{"compound": "a-InGaZnO4 (cooling rate 270 K/ps)", "system": "O atom (bonded to 1 In and 3 Zn; 3.99 Å from the defect) at an O vacancy holding two H (charge +2; as one H on metal and a hydroxyl; the missing O was bonded to 3 Zn; nearest metals Zn at 1.8 Å, Zn at 2.2 Å, Zn at 2.5 Å, Zn at 3.2 Å and In at 3.7 Å)", "method": "HSE06 on r²SCAN geometries", "remark": "such values missed their lab check; a learned potential made the glass", "nuclear quadrupole coupling constant C_Q of ¹⁷O [MHz]": -1.02}